{"formula": "N_O-H complex near the a-HfO2/a-In2O3 interface", "case": "a-In2O3 side of interface 1, d = 0.6 Å", "xc": "HISS", "remark": "one site in one model; shallow levels aren't counted; the passivant doesn't stay bonded at the defect; includes a wider rearrangement of the stack; a more oxidized form may be more stable; its depth differs with its charge", "stable charge state at the a-In2O3 VBM [e]": 6, "defect charge state with the Fermi level at the conduction band edge of amorphous In2O3 [e]": 0.00}